Simulation summary

crystal & symmetry & functional & ε$_1$ at 633 nm & imaginary permittivity ε″ at 633 nm \\
\hline
Pt2Ga & Pnma & r2SCAN meta-GGA & -5.6 & 24 \\
ScNi3Ge2 & P6/mmm & r2SCAN meta-GGA & 3.7 & 14 \\
VTi & P4/nmm & r2SCAN meta-GGA & 4.8 & 18 \\
PbTlCa$_4$N$_2$ & Amm2 & r2SCAN meta-GGA & 4.6 & 10 \\
LaFe2Ga2B & P4/mmm & r2SCAN meta-GGA & 3.1 & 18 \\
ZrScCS & P6$_3$mc & r2SCAN meta-GGA & 11 & 7.3 \\
AgCuSr$_2$ & Amm2 & r2SCAN meta-GGA & -9.6 & 11 \\
Zn$_{24}$Sc$_5$ & I-43m & r2SCAN meta-GGA & -4.5 & 24 \\
PtPd$_2$La & P4/mmm & r2SCAN meta-GGA & 17 & 24 \\
Al$_4$Ni$_2$Sc$_3$ & P-6 & r2SCAN meta-GGA & -1.7 & 24 \\
PdIrBa$_2$Ge & P4/nmm & r2SCAN meta-GGA & 3.6 & 13 \\
Ni$_7$NbAs$_2$ & I4/mmm & r2SCAN meta-GGA & -6.0 & 27 \\